KSn₂VCl₈ in #2 by r²SCAN+U+rVV10 shifted to the HSE06 gap => computed offset of the absorption onset above the band gap 0.53 eV, direct absorption onset at α = 10 μm⁻¹ 4.21 eV, 589 nm absorption coefficient due to k-conserving transitions 0.00 per μm, η_max of an ideal 0.5 μm thick solar cell (direct transitions only) 5.2 %
Cu₅MgCl₁₂ in #12 by r²SCAN+U+rVV10 => magnetic moment 0.0 μB per atom
Y2Sc4Sn3O2 in I4/mmm by r2SCAN => saturation magnetic polarisation Js 0.030 T, spin polarisation P(EF) -1 %
YSc2Zn9 in R-3m by r2SCAN => interband imaginary permittivity ε″ at 0.5 eV 74, interband imaginary permittivity ε″ at 0.75 eV 44, interband imaginary permittivity ε″ at 1 eV 27, interband imaginary permittivity ε″ at 1.25 eV 22, interband imaginary permittivity ε″ at 1.5 eV 17, interband imaginary permittivity ε″ at 2 eV 13
Hf2TiN in Immm by r2SCAN => reflectance at 450 nm 46 %, reflectance at 550 nm 54 %, reflectance at 633 nm 55 %, reflectance at 650 nm 54 %
ErAuIn in P-62m by r2SCAN (remark: metallic, and in good metals electrons carry most of the heat) => B/G 2.30, longitudinal speed of sound 3.58 km/s, sound velocity vT (shear mode) 1.88 km/s, average elastic wave velocity vm 2.10 km/s, θD 223 K, minimum lattice thermal conductivity κ_min 0.52 W/(m·K)
EuFe₂Si₂ in #139 by r2SCAN (remark: metallic, and in good metals electrons carry most of the heat) => B/G 1.40, longitudinal speed of sound 5.21 km/s, sound velocity vT (shear mode) 3.15 km/s, average elastic wave velocity vm 3.48 km/s, θD 409 K, minimum lattice thermal conductivity κ_min 1.0 W/(m·K)
Ba3SiP3 in Cmce by r²SCAN+rVV10 => shortest Si–P bond length 2.28 Å, shortest Ba–P bond length 3.19 Å
SrAgGa₂Si in #44 by r2SCAN => ⟨V_Bader⟩(Sr) 18.7 Å^3, ⟨V_Bader⟩(Ag) 21.8 Å^3, ⟨V_Bader⟩(Ga) 19.7 Å^3, ⟨V_Bader⟩(Si) 22.5 Å^3
WMnRu₂ in #225 by r2SCAN => magnetic moment 1.2 μB per atom
MgV₂O₄ in #1 by r²SCAN+U => magnetic moment 0.0 μB per atom
Hg₇P₆Br₄ in #14 by r2SCAN => bulk modulus K 35 GPa
Sr3MgZn8 in R3m by r2SCAN => Zn–Zn nearest-neighbor distance 2.74 Å, shortest Mg–Zn bond length 3.14 Å, shortest Sr–Zn bond length 3.21 Å
MgHfPtZn in #216 by r2SCAN => E_form -0.7 eV/atom
Cs₂MnP₄O₁₂ in #14 by r²SCAN+U => distance to the convex hull 0.0 meV atom⁻¹, ρ_calc 3.51 g/cc
Sr₂CaGeN in #123 by r²SCAN+rVV10 => density of states at the Fermi level 0.60 per eV per atom